Computed values

Calculations on AgCo3 in Pmmm, no. 47 (+3% biaxial (001) strain at constant perpendicular cell length) with DFT (PBEsol) yield an average nearest-neighbour interatomic distance of 2.428 angstrom, a d_min(Ag–first shell) of 2.675 angstrom and a d_max from Ag to its first coordination shell of 2.714 angstrom. With DFT (r2SCAN), we obtain for a two-dimensional structure of PtS2Se2Zr (εxx = +4.5%, other strain components zero, x ∥ shortest lattice vector) an average nearest-neighbour interatomic distance of 2.477 angstrom, a thickness excluding van der Waals radii of 3.097 angstrom, a d_min(S–first shell) of 2.423 angstrom and a d_max from S to its first coordination shell of 2.610 angstrom. Calculations on a two-dimensional structure of SbScSe2Te (+0.5% equibiaxial in-plane strain) with DFT (PBE) yield an average nearest-neighbour interatomic distance of 2.823 angstrom, a thickness excluding van der Waals radii of 6.640 angstrom, a d_min(Sb–first shell) of 2.950 angstrom and a d_max from Sb to its first coordination shell of 3.045 angstrom. With DFT (PBE), we obtain for PW in P-6m2, no. 187 (uniaxially strained by +2% along [11-20], zero transverse strain) an average nearest-neighbour interatomic distance of 2.477 angstrom, a d_min(W–first shell) of 2.477 angstrom and a d_max from W to its first coordination shell of 2.486 angstrom. With DFT (PBEsol), we obtain for In2GaAlO6 in P-6m2 (+2.25% uniaxial strain along [0001], other dimensions held) an average nearest-neighbour interatomic distance of 1.984 angstrom, a d_min(Al–first shell) of 1.900 angstrom and a d_max from Al to its first coordination shell of 1.908 angstrom. With DFT (PBE), we obtain for AlZn in Cm, no. 8 (+1% biaxial (001) strain at constant perpendicular cell length) an average nearest-neighbour interatomic distance of 2.815 angstrom, a d_min(Zn–first shell) of 2.809 angstrom and a d_max from Zn to its first coordination shell of 2.890 angstrom. With DFT (PBEsol), we obtain for β-tin-type InSb in I-4m2, no. 119 (+1.6% biaxial (001) strain at constant perpendicular cell length) an average nearest-neighbour interatomic distance of 3.055 angstrom, a d_min(In–first shell) of 3.055 angstrom and a d_max from In to its first coordination shell of 3.163 angstrom. With DFT (PBEsol), we obtain for Cd2HfTiO6 in R3 (+2% biaxial strain in the (0001) plane, other dimensions held) an average nearest-neighbour interatomic distance of 2.038 angstrom, a d_min(Cd–first shell) of 2.243 angstrom and a d_max from Cd to its first coordination shell of 2.477 angstrom. Calculations on YLuO3 in P-3m1 (on the lattice of LaLuO3) with DFT (PBEsol) yield an average nearest-neighbour interatomic distance of 2.307 angstrom and an average Y-site bond length (7 nearest neighbors) of 2.420 angstrom. With DFT (r2SCAN), we obtain for Ca7La in P-6m2, no. 187 (-3% biaxial (0001) strain at constant perpendicular cell length) an average nearest-neighbour interatomic distance of 3.785 angstrom, a d_min(La–first shell) of 3.803 angstrom and a d_max from La to its first coordination shell of 3.867 angstrom. With DFT (PBE), we obtain for NiPdSi2 in Pmn21, no. 31 (strained +3.6% in shear between [001] and [100]) an average nearest-neighbour interatomic distance of 2.347 angstrom, a d_min(Ni–first shell) of 2.339 angstrom and a d_max from Ni to its first coordination shell of 2.877 angstrom. With DFT (PBE), we obtain for a sheet of MnSe (on the lattice of FeSe) an average nearest-neighbour interatomic distance of 2.387 angstrom, a thickness excluding van der Waals radii of 3.042 angstrom and an average Mn-site bond length (8 nearest neighbors) of 2.494 angstrom. With DFT (PBEsol), we obtain for CoCuNiTi in P4mm, no. 99 (in the TiCoCuAl lattice) an average nearest-neighbour interatomic distance of 2.490 angstrom and an average Ni-site bond length (13 nearest neighbors) of 2.626 angstrom. Calculations on Cl2I2Ta in Immm, no. 71 (strained +6.75% in shear between [010] and [100]) with r2SCAN+D3(BJ) yield an average nearest-neighbour interatomic distance of 2.521 angstrom, a d_min(I–first shell) of 2.751 angstrom and a d_max from I to its first coordination shell of 2.900 angstrom. With PBE+D3(BJ), we obtain for Se4SnZr in P2/m, no. 10 (+3% biaxial (100) strain at constant perpendicular cell length) an average nearest-neighbour interatomic distance of 2.725 angstrom, a d_min(Se–first shell) of 2.708 angstrom and a d_max from Se to its first coordination shell of 2.832 angstrom. With DFT (PBE), we obtain for rutile HfO2 (+3% biaxial (001) strain at constant perpendicular cell length) an average nearest-neighbour interatomic distance of 2.124 angstrom, a d_min(O–first shell) of 2.124 angstrom and a d_max from O to its first coordination shell of 2.177 angstrom. With DFT (r2SCAN), we obtain for InAl2Sb3 in P3m1 (on the lattice of InGa2Sb3) an average nearest-neighbour interatomic distance of 2.696 angstrom and an average Al-site bond length (4 nearest neighbors) of 2.691 angstrom. Calculations on HfTiO4 in I-4m2 (+1.5% biaxial strain in the (110) plane, other dimensions held) with DFT (LDA) yield an average nearest-neighbour interatomic distance of 1.982 angstrom, a d_min(Ti–first shell) of 1.969 angstrom and a d_max from Ti to its first coordination shell of 1.980 angstrom. Calculations on Mo2Si4Ta3Zr3 in Amm2, no. 38 (strained +2.4% in shear between [100] and [001]) with DFT (r2SCAN) yield an average nearest-neighbour interatomic distance of 2.616 angstrom, a d_min(Ta–first shell) of 2.607 angstrom and a d_max from Ta to its first coordination shell of 3.357 angstrom. With DFT (PBE), we obtain for K3P in P63/mmc, no. 194 (strained +3.6% in shear between [1-100] and [0001]) an average nearest-neighbour interatomic distance of 3.309 angstrom, a d_min(P–first shell) of 3.298 angstrom and a d_max from P to its first coordination shell of 3.804 angstrom. Calculations on Ba2NbO6Ti in P4/mmm, no. 123 (in the Sr2TiNbO6 lattice) with DFT (PBEsol) yield an average nearest-neighbour interatomic distance of 2.127 angstrom and an average Ba-site bond length (12 nearest neighbors) of 2.798 angstrom. With DFT (PBEsol), we obtain for rocksalt OZn in Fm-3m, no. 225 an average nearest-neighbour interatomic distance of 2.137 angstrom, an a-axis length of 4.274 angstrom and an average Zn-site bond length (6 nearest neighbors) of 2.137 angstrom. Measurements on OZn (Fm-3m) find a = 4.28 Å (NaCl type). Calculations on Na2SiO3 in Cmc21 (+2% biaxial strain in the (010) plane, other dimensions held) with DFT (PBEsol) yield an average nearest-neighbour interatomic distance of 1.866 angstrom, a d_min(O–first shell) of 1.617 angstrom and a d_max from O to its first coordination shell of 1.699 angstrom. With DFT (PBEsol), we obtain for AlMn2Zn in P4/mmm, no. 123 (strained +1.5% in shear between [110] and [001]) an average nearest-neighbour interatomic distance of 2.567 angstrom, a d_min(Mn–first shell) of 2.566 angstrom and a d_max from Mn to its first coordination shell of 2.711 angstrom.